First-principles data

| crystal | space group | functional | E_f [eV per atom] |
|---|---|---|---|
| CsMnI2Cl | P4/mmm | r2SCAN+U+rVV10 | -1.45 |